Al$_{4}$InAg$_{3}$Ba$_{2}$ in P-4m2, No. 115 by r2SCAN -> electric field gradient V$_{zz}$ at Ba 3.67 ×10²¹ V/m², quadrupole asymmetry parameter for barium 0.50, Ba quadrupolar coupling magnitude 20.9 MHz, maximum barium nuclear quadrupole resonance (NQR) frequency 10.9 MHz, electric field gradient V$_{zz}$ at In -7.70 ×10²¹ V/m², quadrupole asymmetry parameter for indium 0.00